Pr5As2O10Cl (C2/m, #12)
functional: DFT-HSE06
remark: 4f levels left out
calculated least direct gap: 4.47 eV

Y2CoO5 (Pnma)
functional: DFT-HSE06
calculated least direct gap: 0.43 eV

MgMnSe2 (P-4m2)
functional: DFT-HSE06
calculated least direct gap: 3.51 eV

GaCl3 (C2/m)
functional: r2SCAN+rVV10
calculated least direct gap: 4.71 eV

Ca2Sn2S5 (Cmc21, #36)
functional: DFT-HSE06
calculated least direct gap: 1.92 eV
calculated band gap with spin-orbit coupling: 1.83 eV
calculated least direct gap with spin-orbit coupling: 1.92 eV

BiCu6O8Br (Fm-3m)
functional: DFT-HSE06
calculated least direct gap: 1.04 eV

K3WF8 (Cmc21, #36)
functional: r2SCAN+U
calculated least direct gap: 2.07 eV
calculated band gap with spin-orbit coupling: 2.02 eV

Li4CaB10O16(OH)4 (Pnc2)
functional: DFT-HSE06
calculated least direct gap: 6.85 eV
calculated band gap with spin-orbit coupling: 6.85 eV

hodgkinsonite (Zn2MnSiO4(OH)2)
functional: DFT-HSE06
calculated least direct gap: 2.89 eV

PtGeO4 (P2/m, #10)
functional: DFT-r2SCAN
calculated least direct gap: 0.50 eV
calculated band gap with spin-orbit coupling: 0.58 eV

K6BaCl8 (Fm-3m, #225)
functional: DFT-HSE06
calculated least direct gap: 6.64 eV
calculated band gap with spin-orbit coupling: 6.60 eV

gallium(III) telluride (Ga2Te3) (Cc, #9)
functional: GW (G0W0 from r2SCAN)
calculated least direct gap: 1.74 eV
quasiparticle weight at valence top: 0.76
quasiparticle weight at conduction bottom: 0.78
calculated band gap with spin-orbit coupling: 1.43 eV
calculated least direct gap with spin-orbit coupling: 1.57 eV
lab value: Ga2Te3 (F-43m): band gap = 1.1 eV (298 K)

AgNiO(AsO4) (P-1, #2)
functional: DFT-HSE06
calculated least direct gap: 1.94 eV

CeZnAsN (R-3m, #166)
functional: DFT-HSE06
calculated least direct gap: 0.90 eV
calculated band gap with spin-orbit coupling: 0.80 eV

LuYSi2O7 (C2, #5)
functional: DFT-r2SCAN
calculated least direct gap: 5.38 eV

gallium diiodide (GaI2) (R3c, #161)
functional: DFT-HSE06
calculated least direct gap: 3.07 eV
calculated band gap with spin-orbit coupling: 2.85 eV
calculated least direct gap with spin-orbit coupling: 2.96 eV

Li12Mo5O17 (P-1, #2)
functional: DFT-HSE06
calculated least direct gap: 1.51 eV

PuMg2H7 (P41212, #92)
functional: DFT-HSE06
calculated least direct gap: 2.25 eV

RbC2N2I3 (Pmmn, #59)
functional: DFT-HSE06
calculated least direct gap: 4.29 eV
calculated band gap with spin-orbit coupling: 3.84 eV
calculated least direct gap with spin-orbit coupling: 4.13 eV

AcMnAsO6 (P312, #149)
functional: DFT-HSE06
calculated least direct gap: 4.33 eV
calculated band gap with spin-orbit coupling: 4.23 eV

CoFeV4O12 (P1, #1)
functional: DFT-HSE06
calculated least direct gap: 1.85 eV

Na2FeIO6 (P21/c)
functional: DFT-HSE06
calculated least direct gap: 3.21 eV
calculated band gap with spin-orbit coupling: 2.99 eV

Mg3TcN4 (Pmn21)
functional: DFT-HSE06
calculated least direct gap: 1.22 eV

Cs3Pm2BiSe6 (C2/m, #12)
functional: DFT-HSE06
remark: 4f levels left out
calculated least direct gap: 3.25 eV